Calculations on the ordered In0.25Al0.75As(11-20) surface (#156) (t_film = 6.1 Å) with HLE16 yield an EA of 4.91 eV.
Calculations on the 1T-Li2NiO2(0001) surface (t_film = 14.8 Å) with HSE12s yield an EA of 0.81 eV.
With vdW-DF3-opt2, we obtain for the NaICl2(10-10) surface (#194) (t_film = 3.8 Å) an EA of 4.07 eV.
Calculations on the SrPtWO6(11-20) surface (#149) (t_film = 7.9 Å) with SCAN+rVV10 (remark: doubtful: a missing or small moment may come from starting with too little spin, or none) yield an EA of 5.66 eV.